DFT results

## amorphous InGaZnO4 with 6.9 OH/nm², band of the scissor of SiH2 bonded to N and O (mixed with the C-C stretch of CH3 bonded to C; one mode per cell) at the reacting site before the step O-H* + O-SiH2(NEt2)* → (O)2SiH2* + HNEt2 (earlier: SiH2(NEt2)2 binds at O-H and loses NEt2 as HNEt2), 1.2 nm² supercell
r2SCAN+rVV10 results
remark: not checked against measurements; one small patch, and a learned potential made the glass
IIR per cell (E ⊥ surface): 13 km/mol

## Q³ α-cristobalite SiO2(101) surface (4.9 SiOH nm⁻²), band of the torsion of OH bonded to Si (mixed with the bend of OH bonded to Si; one mode per cell) at the reacting site after the step O-HfI3* + NH3 → O-HfI2(NH2)* + HI (earlier: HfI4 binds at O-H and loses I as HI), 1.6 nm² supercell
DFT (PBEsol) results
remark: not checked against measurements; another conformer than in r2SCAN+rVV10; the product may have lower forms
IIR per cell (E ⊥ surface): 0.5 km/mol

## β-Si3N4(0001) with 6.0 NH2/nm² and 6.0 NH/nm², band of the scissor of NH2 bonded to Si (the higher in wavenumber of 2 such; one mode per cell) at the reacting site before the step N-HfCl(NH2)2* + NH3 → N-Hf(NH2)3* + HCl (earlier: HfCl4 binds at N-H and loses Cl as HCl, then NH3 replaces the grafted group's Cl with NH2, releasing HCl (twice)), 1.5 nm² supercell
DFT (PBEsol) results
remark: not checked against measurements
IIR per cell (E ⊥ surface): 19 km/mol

## OH-terminated α-Al2O3(0001) with 15.3 bridging OH nm⁻², band of the bend of OH bonded to two Al (the highest in wavenumber of 3 such; 2 modes per cell) at the reacting site after the step Ru(dmbd)(CO)3 → Ru(dmbd)(CO)2* + CO (dmbd = 2,3-dimethylbutadiene), 1.4 nm² supercell
DFT (PBEsol) results
remark: not checked against measurements; the product may have lower forms
IIR per cell (E ⊥ surface): 12 km/mol

## Rh(111) (clean), band of the C-O stretch of CO bonded to Ni and Rh (2 modes per cell) at the reacting site after the step Ni(CO)4 → Ni(CO)3* + CO*, 1.0 nm² supercell
DFT (PBEsol) results
remark: not checked against measurements; the product may have lower forms
IIR per cell (E ⊥ surface): 84 km/mol

## hydroxylated m-HfO2(-111) surface (OH coverage: 2.3 nm⁻² terminal, 2.3 nm⁻² bridging), band of the O-H stretch of OH bonded to Hf and Ru (one mode per cell) at the reacting site after the step O-H* + Ru(EtCp)(dmpd) → O-Ru(EtCp)* + Hdmpd (dmpd = 2,4-dimethylpentadienyl), 1.3 nm² supercell
rev-vdW-DF2 results
remark: not checked against measurements; the product may have lower forms
IIR per cell (E ⊥ surface): 2.4 km/mol

## O/Ru(0001) at θ = 1/4 ML, hcp hollow sites, (2×2), band of the antisymmetric deformation of CH3 bonded to C (mixed with the umbrella of CH3 bonded to C; the lower in wavenumber of 2 such; one mode per cell) at the reacting site after the step ZnEt2 → ZnEt* + Et*, 1.0 nm² supercell
r2SCAN+rVV10 results
remark: not checked against measurements; the product may have lower forms
IIR per cell (E ⊥ surface): 0.0 km/mol

## pristine hexagonal La2O3(0001), band of the C-H stretch of CH3 bonded to N (the 3rd highest in wavenumber of 3 such; one mode per cell) at the reacting site after the step SiMe3(NMe2) → SiMe3* + NMe2*, 1.2 nm² supercell
rev-vdW-DF2 results
remark: not checked against measurements; the product may have lower forms
IIR per cell (E ⊥ surface): 6.9 km/mol

## clean Si0.75Ge0.25(001) (2 × 1), band of the bend of SiH bonded to three Si (2 modes per cell) at the reacting site after the step PH3(g) → PH2* + H* (at the two atoms of one dimer (bare Si and bare Si)), 2.4 nm² supercell
r2SCAN+rVV10 results
remark: not checked against measurements; the product may have lower forms
IIR per cell (E ⊥ surface): 0.0 km/mol

## Si0.5Ge0.5(100)-(2×1):H (one H bonded to each dimer atom), band of the N-C stretch of CH3 bonded to N (mixed with the C-C stretch of CH3 bonded to C; 3 modes per cell) at the reacting site after the step Si-H* + Hf(NEtMe)4 → Si-Hf(NEtMe)3* + HNEtMe, 1.2 nm² supercell
DFT (PBEsol) results
remark: not checked against measurements; one random arrangement of the alloy; the product may have lower forms; rough, from few k-points
total in-plane IR intensity per cell (both components added): 210 km/mol

## Si(001)-(2×1) slab with the remaining surface sites passivated by hydrogen, band of the twist of SiH2 bonded to Cl and Sn (one mode per cell) at the reacting site after the step SiH2Cl2(g) → SiH2Cl* + Cl* (at the two atoms of one dimer (bare Si and bare Sn)), 2.4 nm² supercell
DFT (PBEsol) results
remark: not checked against measurements; the product may have lower forms
IIR per cell (E ⊥ surface): 0.3 km/mol

## Mo(110) (clean), band of the symmetric Mo-O stretch of O bonded to three Mo (one mode per cell) at the reacting site after the step OMe* → O* + CH3* (earlier: OMe is adsorbed alone), 1.1 nm² supercell
DFT (PBEsol) results
remark: not checked against measurements; the product may have lower forms
IIR per cell (E ⊥ surface): 4.0 km/mol

## hydroxylated m-ZrO2(001) with 7.5 bridging OH/nm², band of the bend of OH bonded to two Zr (the 3rd highest in wavenumber of 3 such; 2 modes per cell) at the reacting site before the step O-H* + HfCl4 → O-HfCl3* + HCl, 1.1 nm² supercell
DFT (PBEsol) results
remark: not checked against measurements; less sure, as it couples to atoms that were held
IIR per cell (E ⊥ surface): 15 km/mol

## bare Al(111), band of the torsion of CH3 bonded to N (one mode per cell) at the reacting site after the step SiMe3* → SiMe2* + Me* (earlier: SiMe3(NMe2) dissociates at its bond to NMe2), 1.1 nm² cell
DFT (PBEsol) results
remark: not checked against measurements; the product may have lower forms
IIR per cell (E ⊥ surface): 0.3 km/mol